Within HSE06, F on O's site next to Ge on La's site in hexagonal La2O3 (P-3m1) (remark: the host may rearrange around F_O–Ge_La(-2)) is found to have a metastable transition level ε(2−/−) measured from the VBM of 4.05 eV, a metastable transition level ε(2−/−) measured down from the CBM of 1.26 eV, a metastable transition level ε(3−/2−) measured from the VBM of 4.70 eV and a metastable transition level ε(3−/2−) measured down from the CBM of 0.61 eV.